Computed values

Calculations on a Se_As center in a sheet of AsP3 (substituted fraction x = 1/12) with TASK yield a net spin magnetization integrated over the cell of 1 Bohr magnetons and a maximum site-projected spin moment of 0.348 Bohr magnetons. Calculations on a Ti_Mn center in olivine MnPO4 (x_Ti = 25%) with r2SCAN+rVV10 (remark: not the ground state) yield a net spin magnetization integrated over the cell of 13 Bohr magnetons and a maximum site-projected spin moment of 4.070 Bohr magnetons.